Relaxed structures from a DFT study of these cases:
- an N vacancy with added 2 F near the interface of SiO2 on the polar faces of GaN
- an N vacancy near the interface of SiO2 on the polar faces of GaN

They can include metastable forms and reference structures, such as a clean host or a free molecule. Learned potentials proposed many of the starting structures, and made any amorphous part.

A periodic cell (F2Ga79H6N74O73Si33, net moment 1 μB), relaxed in r2SCAN:
267
Lattice="11.4786 0 0 -0.4415 11.4701 0 0.483 -0.349 25.1699" pbc="T T T"
N 2.294 8.843 0.425
N 8.452 7.194 0.491
N 4.585 11.107 0.588
N 9.372 4.174 0.686
N 6.242 4.873 0.735
N 3.216 5.725 0.697
N 0.112 6.472 0.701
N 5.402 8.005 0.669
N 1.876 0.454 0.843
N 1.003 3.458 0.835
N 10.699 9.553 0.814
N 7.71 10.348 0.83
N 10.306 1.184 0.892
N 7.188 1.917 0.885
N 4.101 2.715 0.958
Ga 1.876 7.054 1.248
Ga 10.245 7.725 1.238
Ga 4.065 9.341 1.204
Ga 3.708 0.874 1.338
Ga 11.115 4.728 1.342
Ga 8.007 5.425 1.253
Ga 7.19 8.54 1.307
Ga 1.019 10.082 1.306
Ga 6.747 0.106 1.373
Ga 8.966 2.421 1.425
Ga 2.754 3.989 1.425
Ga 4.989 6.195 1.354
Ga 0.553 1.696 1.495
Ga 5.871 3.176 1.514
Ga 9.444 10.883 1.476
N 8.05 5.479 3.246
N 1.895 7.03 3.229
N 10.244 7.76 3.231
N 4.083 9.304 3.203
N 6.741 0.108 3.332
N 3.669 0.875 3.319
N 11.138 4.702 3.3
N 4.977 6.24 3.294
N 7.181 8.521 3.263
N 1.016 10.056 3.264
N 0.571 1.661 3.415
N 8.94 2.418 3.379
N 5.858 3.173 3.428
N 2.756 3.961 3.359
N 9.406 10.834 3.398
Ga 9.369 4.219 3.944
Ga 3.21 5.753 3.937
Ga 0.12 6.5 3.874
Ga 8.497 7.245 3.918
Ga 5.4 8.032 3.903
Ga 2.34 8.8 3.914
Ga 10.735 9.534 3.919
Ga 4.534 11.064 3.95
Ga 1.905 0.361 3.956
Ga 10.276 1.152 4.019
Ga 7.179 1.883 4.007
Ga 4.073 2.661 3.995
Ga 0.99 3.457 3.989
Ga 6.3 4.979 3.962
Ga 7.625 10.304 3.952
N 0.139 6.484 5.844
N 1.888 0.358 5.909
N 7.162 1.89 5.946
N 4.067 2.667 5.947
N 0.986 3.435 5.922
N 9.367 4.21 5.896
N 6.286 4.973 5.91
N 3.228 5.735 5.883
N 8.502 7.253 5.896
N 5.41 8.021 5.873
N 2.342 8.804 5.873
N 10.745 9.551 5.869
N 7.625 10.305 5.907
N 4.54 11.065 5.91
N 10.273 1.133 5.968
Ga 8.929 2.421 6.539
Ga 11.139 4.704 6.521
Ga 8.037 5.459 6.539
Ga 1.913 7.014 6.493
Ga 10.306 7.773 6.456
Ga 7.159 8.537 6.53
Ga 9.4 10.787 6.543
Ga 6.743 0.099 6.575
Ga 3.646 0.862 6.554
Ga 0.584 1.642 6.559
Ga 5.843 3.189 6.557
Ga 2.741 3.969 6.55
Ga 4.977 6.247 6.575
Ga 4.102 9.287 6.565
Ga 1.014 10.057 6.565
N 1.943 7.015 8.418
N 10.323 7.778 8.4
N 6.759 0.089 8.532
N 3.637 0.858 8.502
N 0.585 1.629 8.518
N 8.91 2.422 8.471
N 5.832 3.2 8.509
N 2.701 3.975 8.492
N 11.118 4.683 8.471
N 8.015 5.466 8.52
N 4.989 6.239 8.541
N 7.18 8.525 8.509
N 4.127 9.279 8.517
N 1.014 10.057 8.541
N 9.413 10.76 8.504
Ga 8.549 7.258 8.857
Ga 10.25 1.127 9.016
Ga 0.181 6.485 8.972
Ga 7.146 1.904 9.13
Ga 4.03 2.685 9.058
Ga 9.345 4.195 9.13
Ga 1.897 0.36 9.216
Ga 0.959 3.42 9.176
Ga 3.213 5.736 9.178
Ga 5.432 8.008 9.243
Ga 2.357 8.77 9.162
Ga 10.751 9.511 9.189
Ga 7.653 10.287 9.202
Ga 4.531 11.069 9.162
Ga 6.254 4.955 9.259
F 8.941 7.326 10.727
N 0.272 6.448 10.839
N 10.198 1.112 10.896
N 3.93 2.71 10.941
N 7.112 1.922 11.074
N 9.292 4.199 11.08
N 3.231 5.71 11.106
N 2.351 8.766 11.078
N 4.521 11.117 11.11
N 0.849 3.386 11.201
N 5.427 8.007 11.204
N 7.698 10.272 11.171
N 1.895 0.371 11.271
N 6.171 4.875 11.292
N 10.783 9.459 11.267
Ga 11.061 4.808 11.559
Ga 6.748 0.136 11.716
Ga 3.719 0.985 11.711
Ga 0.4 1.524 11.707
Ga 8.908 2.357 11.656
Ga 5.658 3.04 11.718
Ga 10.587 7.61 11.733
Ga 9.495 10.85 11.732
Ga 2.68 3.957 11.798
Ga 1.941 6.975 11.769
Ga 4.063 9.321 11.87
Ga 1.122 10.008 11.918
Ga 4.902 6.252 11.979
Ga 7.886 5.139 12.054
Ga 6.965 8.702 12.121
F 7.633 6.967 12.573
O 10.463 6.108 12.961
O 10.939 0.301 13.21
O 4.865 2.068 13.214
H 2.636 3.902 13.323
H 1.611 6.914 13.267
O 9.027 2.068 13.435
O 6.732 0.081 13.498
O 1.411 9.778 13.688
O 8.334 4.825 13.767
O 4.749 6.363 13.811
O 7.332 9.135 13.825
Si 9.857 0.99 14.287
Si 9.662 5.544 14.295
Si 7.051 10.567 14.511
Si 4.976 2.482 14.802
O 6.075 3.689 14.849
O 3.135 8.11 14.936
Si 2.372 9.535 14.95
O 8.501 11.254 14.878
O 3.506 10.712 14.989
O 10.511 4.425 15.051
Si 3.882 6.694 15.141
O 9.551 6.881 15.195
O 3.548 3.002 15.313
O 2.742 5.528 15.347
O 10.634 1.754 15.473
O 5.395 1.284 15.787
O 6.065 10.397 15.791
O 1.105 3.381 15.914
Si 10.998 3.233 16.025
Si 2.556 4.059 16.004
O 7.301 5.964 15.97
Si 4.666 11.175 16.026
Si 6.8 4.402 16.114
O 1.533 9.613 16.319
Si 8.48 7.023 16.39
O 7.985 3.436 16.641
O 4.726 6.796 16.565
O 8.189 8.6 16.642
O 10.508 9.934 16.871
O 5.681 4.491 17.296
O 10.372 3.367 17.527
Si 0.499 9.642 17.526
Si 9.025 9.712 17.491
O 4.144 10.884 17.524
O 2.821 4.178 17.568
O 8.119 11.035 17.689
O 9.112 6.504 17.791
Si 5.288 5.97 17.866
Si 8.818 3.268 18.035
O 0.518 8.211 18.31
O 0.92 10.835 18.56
O 6.628 6.512 18.652
O 8.502 1.888 18.797
Si 7.994 0.369 18.99
Si 2.816 4.925 18.977
O 4.147 5.857 19.008
Si 8.153 6.035 19.019
O 9.365 9.242 19.012
Si 4.853 -0.122 19.051
O 6.406 0.293 19.141
O 8.359 4.426 19.08
O 1.508 5.857 19.185
O 3.994 1.228 19.329
Si 1.006 7.342 19.591
O 2.889 3.717 20.03
O 4.018 10.097 20.028
Si 1.192 -0.095 20.086
O 2.271 8.098 20.248
O 1.633 1.448 20.307
Si 3.11 2.152 20.333
O 8.15 11.142 20.337
O 8.623 6.688 20.409
Si 9.425 10.15 20.363
O 10.691 11.144 20.497
O 11.25 7.161 20.647
Si 2.867 9.422 20.959
O 1.679 10.514 21.088
Si 9.783 7.403 21.282
O 9.49 8.989 21.475
O 3.933 2.218 21.72
O 5.359 0.046 22.313
O 3.247 8.961 22.479
Si 4.827 1.469 22.815
O 9.658 6.758 22.792
O 5.734 8.948 23.385
O 4.928 4.47 23.482
O 11.056 4.582 23.525
O 2.327 5.022 23.541
O 1.13 7.628 23.485
O 6.039 2.226 23.593
O 9.776 2.217 23.598
O 8.362 4.408 23.617
O 6.97 6.551 23.634
O 1.121 1.181 23.718
O 7.784 -0.258 23.786
O 4.268 6.903 23.782
O 8.317 8.624 23.817
Si 2.283 8.693 23.775
O 9.909 10.642 23.817
Ga 5.596 10.688 23.759
Ga 0.764 5.882 23.908
Si 8.527 7.037 23.917
O 1.603 10.179 23.881
O 3.703 0.986 23.954
Si 9.788 3.755 24.03
Ga 6.604 3.997 23.958
Ga 10.854 0.884 24.088
Si 3.775 5.37 24.069
Si 5.731 7.547 24.066
Si 8.441 10.158 24.229
Si 2.3 0.258 24.253
H 7.639 1.538 25.029
H 1.499 3.048 24.982
H 11.13 9.327 24.967
H 4.672 2.394 25.114

A periodic cell (F2Ga79H6N74O73Si33, net moment 1 μB), relaxed in r2SCAN:
267
Lattice="11.4786 0 0 -0.4415 11.4701 0 0.483 -0.349 25.1699" pbc="T T T"
N 2.311 8.891 0.428
N 8.472 7.247 0.517
N 4.61 11.161 0.587
N 9.396 4.226 0.696
N 6.264 4.928 0.734
N 3.235 5.779 0.713
N 0.128 6.521 0.716
N 5.426 8.061 0.68
N 1.906 0.508 0.842
N 1.029 3.516 0.843
N 10.727 9.609 0.822
N 7.74 10.402 0.835
N 10.335 1.233 0.897
N 7.216 1.973 0.881
N 4.129 2.773 0.954
Ga 4.086 9.397 1.201
Ga 3.739 0.932 1.332
Ga 8.03 5.475 1.263
Ga 1.892 7.106 1.255
Ga 10.27 7.781 1.251
Ga 7.214 8.597 1.319
Ga 1.047 10.137 1.314
Ga 6.774 0.162 1.367
Ga 8.996 2.475 1.427
Ga 2.78 4.044 1.433
Ga 11.137 4.781 1.358
Ga 5.013 6.249 1.36
Ga 0.583 1.753 1.493
Ga 5.9 3.234 1.512
Ga 9.474 10.936 1.483
N 1.92 7.097 3.238
N 10.276 7.828 3.243
N 4.112 9.37 3.204
N 6.777 0.175 3.33
N 3.706 0.945 3.314
N 11.172 4.772 3.317
N 8.087 5.544 3.255
N 5.01 6.306 3.303
N 7.215 8.587 3.273
N 1.048 10.123 3.276
N 0.61 1.734 3.414
N 8.979 2.488 3.379
N 5.899 3.242 3.426
N 2.791 4.031 3.368
N 9.445 10.9 3.406
Ga 3.238 5.827 3.941
Ga 0.147 6.572 3.893
Ga 8.533 7.311 3.93
Ga 5.434 8.103 3.902
Ga 2.373 8.863 3.92
Ga 10.768 9.595 3.936
Ga 4.569 11.132 3.942
Ga 1.942 0.434 3.952
Ga 10.316 1.224 4.016
Ga 7.221 1.953 4.003
Ga 4.115 2.732 3.986
Ga 1.025 3.529 4.002
Ga 9.404 4.286 3.96
Ga 6.341 5.049 3.969
Ga 7.663 10.371 3.95
N 1.938 0.445 5.906
N 7.221 1.97 5.941
N 4.125 2.751 5.932
N 1.031 3.524 5.94
N 9.414 4.29 5.915
N 6.341 5.059 5.918
N 3.258 5.827 5.89
N 0.162 6.573 5.865
N 8.541 7.328 5.905
N 5.454 8.107 5.873
N 2.383 8.871 5.884
N 10.783 9.618 5.891
N 7.673 10.381 5.904
N 4.58 11.143 5.905
N 10.326 1.219 5.962
Ga 6.791 0.18 6.55
Ga 3.698 0.957 6.54
Ga 5.903 3.271 6.549
Ga 2.804 4.049 6.538
Ga 11.18 4.799 6.548
Ga 1.927 7.088 6.522
Ga 10.325 7.846 6.511
Ga 7.209 8.613 6.527
Ga 1.062 10.14 6.547
Ga 9.448 10.881 6.536
Ga 0.632 1.725 6.562
Ga 8.986 2.5 6.553
Ga 8.095 5.543 6.574
Ga 5.018 6.331 6.554
Ga 4.143 9.367 6.556
N 6.812 0.179 8.497
N 3.711 0.977 8.49
N 0.659 1.726 8.527
N 8.986 2.498 8.487
N 5.919 3.295 8.491
N 2.801 4.07 8.471
N 11.174 4.797 8.499
N 5.033 6.338 8.513
N 1.929 7.094 8.462
N 10.316 7.865 8.475
N 7.223 8.622 8.505
N 4.165 9.371 8.529
N 1.077 10.155 8.51
N 9.468 10.877 8.484
N 8.1 5.55 8.561
Ga 8.555 7.349 8.977
Ga 10.324 1.217 9.052
Ga 7.213 1.983 9.122
Ga 4.135 2.798 9.079
Ga 1.052 3.553 9.121
Ga 0.164 6.591 9.112
Ga 2.373 8.852 9.133
Ga 4.597 11.19 9.113
Ga 1.989 0.445 9.184
Ga 9.429 4.254 9.194
Ga 6.316 5.06 9.237
Ga 3.258 5.837 9.159
Ga 5.489 8.087 9.19
Ga 10.803 9.625 9.171
Ga 7.716 10.398 9.165
N 10.362 1.206 10.964
N 7.188 1.948 11.04
N 4.113 2.839 10.964
N 0.159 6.598 11.006
F 8.425 7.499 10.959
N 1.026 3.542 11.093
N 9.43 4.17 11.139
N 3.266 5.846 11.074
N 2.406 8.862 11.076
N 10.887 9.624 11.111
N 7.791 10.405 11.114
N 4.585 11.213 11.077
N 6.259 5.075 11.197
N 5.504 8.12 11.22
N 2.033 0.482 11.277
Ga 0.613 1.734 11.457
Ga 4.144 9.427 11.476
Ga 6.842 0.208 11.737
Ga 8.971 2.355 11.735
Ga 11.186 4.846 11.71
Ga 9.597 10.918 11.728
Ga 3.842 1.128 11.765
Ga 5.853 3.163 11.806
Ga 2.816 4.072 11.767
Ga 1.938 7.056 11.805
Ga 1.139 10.129 11.896
Ga 7.976 5.086 12.022
Ga 4.943 6.325 11.951
Ga 10.59 7.888 12.002
Ga 7.141 8.811 11.963
F 7.289 3.644 13.072
O 4.849 1.976 13.243
H 2.801 3.993 13.284
O 8.744 5.991 13.343
H 1.814 6.986 13.312
O 10.773 -0.169 13.376
O 8.863 1.603 13.377
O 6.098 11.069 13.395
O 11.298 5.329 13.46
O 1.406 9.63 13.615
O 7.383 8.834 13.74
O 4.781 6.37 13.777
Si 9.736 0.645 14.335
Si 9.947 5.469 14.313
Si 6.95 10.23 14.485
Si 4.794 2.347 14.855
Si 2.293 9.399 14.931
O 3.406 10.591 14.936
O 5.81 3.601 15.041
O 9.751 4.009 15.013
O 3.121 8.008 14.986
O 8.275 11.027 14.996
Si 3.899 6.592 15.125
O 3.283 2.768 15.277
O 2.788 5.393 15.285
O 10.535 1.521 15.446
O 9.93 6.586 15.497
O 0.778 3.532 15.688
O 5.904 10.086 15.722
O 5.296 1.107 15.758
Si 10.714 3.065 15.926
Si 2.337 3.952 15.888
O 7.471 5.638 15.987
Si 4.58 10.991 15.984
Si 6.721 4.184 16.245
O 1.414 9.489 16.267
O 4.782 6.661 16.528
Si 8.631 6.731 16.454
O 8.229 8.314 16.595
O 7.751 3.058 16.762
O 10.413 9.839 16.886
O 5.646 4.38 17.443
O 10.219 3.179 17.486
O 2.562 4.03 17.468
Si 0.415 9.549 17.506
Si 8.936 9.5 17.471
O 4.068 10.72 17.49
O 7.954 10.771 17.699
Si 5.231 5.874 17.9
O 9.091 6.317 17.947
Si 8.699 3.032 18.086
O 0.46 8.14 18.327
O 0.871 10.762 18.504
O 6.558 6.39 18.733
O 8.497 1.644 18.873
Si 2.666 4.79 18.872
O 3.978 5.753 18.91
Si 4.754 -0.25 19.011
Si 7.895 0.152 19
O 9.283 9.038 18.997
O 6.304 0.165 19.13
O 8.232 4.221 19.108
O 1.375 5.732 19.123
Si 8.07 5.844 19.108
O 3.897 1.105 19.266
Si 0.934 7.219 19.575
O 2.78 3.583 19.924
Si 1.103 -0.225 20.046
O 3.905 9.993 20.007
O 1.584 1.296 20.343
Si 3.044 2.039 20.287
O 2.228 7.917 20.253
Si 9.347 9.98 20.323
O 8.024 10.901 20.344
O 10.58 11.026 20.394
O 8.56 6.471 20.514
O 11.194 7.026 20.645
Si 2.772 9.283 20.929
O 1.524 10.308 21.037
Si 9.739 7.266 21.296
O 9.453 8.854 21.46
O 3.924 2.182 21.639
O 5.345 0.055 22.31
O 3.213 8.902 22.452
Si 4.831 1.498 22.772
O 9.671 6.729 22.851
O 5.738 8.989 23.39
O 6.056 2.264 23.523
O 4.921 4.487 23.506
O 11.089 4.593 23.537
O 1.086 7.691 23.534
O 9.785 2.246 23.62
O 8.374 4.425 23.627
O 2.335 5.093 23.555
O 1.139 1.227 23.723
O 6.989 6.589 23.657
O 7.806 -0.22 23.788
O 4.299 6.936 23.797
Si 2.276 8.727 23.779
O 8.339 8.662 23.829
Ga 5.617 10.732 23.753
O 9.933 10.677 23.81
O 3.718 1.071 23.945
Ga 6.613 4.025 23.946
Ga 0.759 5.929 23.919
Si 8.542 7.077 23.95
O 1.666 10.24 23.864
Si 9.805 3.788 24.04
Ga 10.876 0.919 24.091
Si 3.788 5.415 24.085
Si 5.753 7.592 24.078
Si 8.465 10.199 24.23
Si 2.331 0.317 24.252
H 7.677 1.592 25.024
H 1.52 3.117 24.988
H 11.156 9.374 24.974
H 4.684 2.451 25.107

A periodic cell (F2Ga79H6N74O73Si33, charge +1), relaxed in r2SCAN:
267
Lattice="11.4786 0 0 -0.4415 11.4701 0 0.483 -0.349 25.1699" pbc="T T T"
N 2.301 8.885 0.443
N 8.462 7.238 0.52
N 4.598 11.154 0.601
N 9.385 4.218 0.711
N 3.225 5.771 0.726
N 0.12 6.515 0.729
N 5.414 8.053 0.694
N 6.253 4.92 0.751
N 10.715 9.6 0.835
N 7.726 10.392 0.845
N 1.892 0.499 0.858
N 10.322 1.225 0.911
N 7.204 1.964 0.897
N 1.018 3.505 0.858
N 4.117 2.764 0.973
Ga 4.074 9.39 1.212
Ga 3.726 0.923 1.345
Ga 8.019 5.468 1.27
Ga 1.884 7.1 1.265
Ga 10.257 7.772 1.255
Ga 7.203 8.587 1.325
Ga 1.034 10.128 1.325
Ga 6.762 0.152 1.377
Ga 8.984 2.465 1.437
Ga 2.769 4.036 1.444
Ga 11.128 4.773 1.364
Ga 5.002 6.242 1.37
Ga 0.57 1.742 1.507
Ga 5.889 3.225 1.525
Ga 9.46 10.928 1.491
N 4.096 9.363 3.222
N 6.762 0.166 3.346
N 3.69 0.934 3.333
N 11.16 4.76 3.328
N 8.073 5.534 3.269
N 4.996 6.298 3.316
N 1.909 7.09 3.253
N 10.261 7.817 3.255
N 7.2 8.578 3.287
N 1.033 10.113 3.291
N 0.595 1.72 3.433
N 8.965 2.475 3.395
N 5.885 3.232 3.442
N 2.778 4.021 3.382
N 9.429 10.889 3.419
Ga 3.226 5.818 3.949
Ga 0.135 6.56 3.892
Ga 8.517 7.301 3.935
Ga 5.417 8.095 3.909
Ga 2.358 8.855 3.933
Ga 10.752 9.587 3.941
Ga 1.927 0.421 3.965
Ga 10.3 1.21 4.028
Ga 7.207 1.943 4.013
Ga 4.101 2.721 3.995
Ga 1.013 3.515 4.007
Ga 9.391 4.273 3.962
Ga 6.325 5.04 3.974
Ga 7.648 10.364 3.959
Ga 4.555 11.123 3.955
N 1.919 0.426 5.928
N 4.111 2.737 5.949
N 9.401 4.271 5.923
N 6.321 5.05 5.931
N 3.247 5.817 5.904
N 0.151 6.557 5.871
N 8.523 7.317 5.925
N 5.43 8.1 5.888
N 2.361 8.864 5.908
N 10.761 9.608 5.903
N 7.655 10.376 5.922
N 4.563 11.135 5.928
N 10.307 1.201 5.984
N 7.204 1.963 5.959
N 1.021 3.505 5.951
Ga 2.792 4.039 6.54
Ga 11.17 4.781 6.537
Ga 1.915 7.075 6.524
Ga 10.318 7.833 6.497
Ga 7.183 8.61 6.524
Ga 6.773 0.176 6.565
Ga 3.678 0.946 6.552
Ga 0.613 1.708 6.568
Ga 8.97 2.484 6.563
Ga 5.885 3.262 6.558
Ga 8.078 5.519 6.562
Ga 5.004 6.324 6.568
Ga 4.122 9.36 6.571
Ga 1.031 10.126 6.566
Ga 9.429 10.864 6.556
N 6.792 0.181 8.523
N 3.683 0.967 8.512
N 0.636 1.703 8.541
N 8.969 2.481 8.508
N 5.901 3.294 8.51
N 2.793 4.063 8.479
N 11.172 4.769 8.493
N 5.023 6.338 8.542
N 1.917 7.078 8.472
N 10.311 7.838 8.47
N 7.196 8.617 8.511
N 9.446 10.851 8.523
N 8.089 5.522 8.56
N 4.137 9.368 8.557
N 1.023 10.132 8.55
Ga 8.533 7.332 8.889
Ga 10.303 1.198 9.07
Ga 7.192 1.987 9.139
Ga 4.118 2.791 9.086
Ga 1.051 3.524 9.108
Ga 0.159 6.556 9.083
Ga 2.341 8.84 9.137
Ga 4.577 11.19 9.126
Ga 1.961 0.421 9.194
Ga 9.433 4.237 9.182
Ga 6.308 5.057 9.243
Ga 3.247 5.826 9.172
Ga 5.47 8.092 9.214
Ga 10.756 9.581 9.207
Ga 7.682 10.385 9.187
F 8.552 7.472 10.867
N 10.338 1.184 10.993
N 4.112 2.847 10.977
N 0.138 6.543 10.995
N 7.164 2.002 11.077
N 1.054 3.493 11.083
N 9.471 4.165 11.14
N 3.247 5.847 11.095
N 2.337 8.859 11.08
N 7.734 10.432 11.129
N 4.565 11.23 11.098
N 6.294 5.112 11.238
N 10.75 9.466 11.229
N 1.991 0.426 11.297
N 5.446 8.154 11.256
Ga 0.6 1.699 11.456
Ga 4.06 9.452 11.475
Ga 11.249 4.777 11.696
Ga 6.812 0.268 11.781
Ga 3.811 1.129 11.754
Ga 8.953 2.376 11.754
Ga 5.85 3.216 11.819
Ga 2.817 4.067 11.78
Ga 1.903 7.059 11.816
Ga 10.307 7.647 11.76
Ga 9.524 10.893 11.751
Ga 1.049 10.062 11.941
Ga 8.073 5.201 11.973
Ga 4.928 6.351 11.962
Ga 6.897 9.031 12.145
O 9.24 6.323 12.988
F 7.561 3.865 13.142
O 4.927 1.956 13.224
O 8.692 1.488 13.327
H 2.81 3.972 13.296
H 1.795 7.058 13.322
O 6.105 10.688 13.279
O 0.056 5.305 13.443
O 10.256 11.278 13.397
O 1.38 9.655 13.662
O 4.813 6.383 13.784
O 7.498 8.716 13.836
Si 10.182 5.583 14.239
Si 9.652 0.641 14.321
Si 6.974 10.097 14.572
Si 4.85 2.352 14.836
O 5.874 3.608 14.947
O 9.817 4.135 14.892
Si 2.302 9.417 14.949
O 3.14 8.031 14.951
O 3.408 10.619 14.951
O 8.21 11.035 15.027
Si 3.917 6.618 15.12
O 10.455 1.606 15.343
O 3.348 2.783 15.276
O 2.819 5.407 15.284
O 9.989 6.687 15.402
O 0.815 3.522 15.615
O 5.368 1.099 15.717
Si 10.727 3.13 15.836
O 7.534 5.694 15.825
O 5.879 10.047 15.755
Si 2.371 3.957 15.87
Si 4.581 11.003 16.006
Si 6.78 4.24 16.134
O 1.456 9.476 16.303
Si 8.673 6.774 16.371
O 4.808 6.721 16.509
O 8.272 8.352 16.557
O 7.813 3.122 16.661
O 10.452 9.861 16.891
O 5.705 4.435 17.327
O 10.247 3.251 17.394
O 2.543 4.032 17.455
Si 8.975 9.519 17.473
Si 0.448 9.563 17.533
O 4.072 10.769 17.51
O 7.978 10.777 17.681
O 9.123 6.312 17.848
Si 5.27 5.901 17.855
Si 8.733 3.069 18.008
O 0.472 8.155 18.352
O 0.906 10.781 18.516
O 6.606 6.414 18.668
O 8.534 1.672 18.775
Si 2.694 4.798 18.858
O 4.027 5.736 18.864
Si 4.788 -0.225 19.039
Si 7.931 0.183 18.972
O 8.263 4.242 19.04
Si 8.116 5.865 19.043
O 9.302 9.049 18.994
O 6.341 0.195 19.114
O 1.421 5.758 19.128
O 3.933 1.123 19.306
Si 0.969 7.238 19.598
O 2.82 3.601 19.916
O 3.957 10.003 20.022
Si 1.137 -0.202 20.059
O 1.596 1.327 20.341
Si 3.061 2.061 20.309
O 2.262 7.948 20.259
Si 9.372 9.996 20.324
O 8.072 10.952 20.318
O 8.614 6.488 20.441
O 10.62 11.02 20.405
O 11.229 7.043 20.668
Si 2.812 9.307 20.947
O 1.58 10.35 21.047
Si 9.756 7.274 21.287
O 9.452 8.86 21.454
O 3.914 2.204 21.675
O 5.337 0.062 22.32
O 3.224 8.914 22.473
Si 4.821 1.501 22.798
O 9.646 6.72 22.83
O 5.734 8.986 23.405
O 4.917 4.488 23.515
O 1.091 7.681 23.537
O 9.775 2.244 23.632
O 6.046 2.26 23.556
O 8.365 4.428 23.645
O 11.075 4.597 23.553
O 2.328 5.078 23.567
O 1.129 1.22 23.737
O 6.975 6.585 23.664
O 7.795 -0.226 23.799
O 4.283 6.934 23.812
Si 2.275 8.722 23.791
O 8.338 8.654 23.832
Ga 5.606 10.73 23.761
O 9.923 10.673 23.823
Ga 0.757 5.922 23.93
Si 8.531 7.067 23.946
O 1.651 10.231 23.878
O 3.709 1.059 23.965
Ga 6.604 4.023 23.962
Ga 10.865 0.915 24.102
Si 9.795 3.785 24.053
Si 3.779 5.409 24.095
Si 5.74 7.587 24.089
Si 8.455 10.191 24.238
Si 2.318 0.308 24.266
H 7.663 1.585 25.04
H 1.511 3.102 25.004
H 11.145 9.368 24.987
H 4.676 2.442 25.126
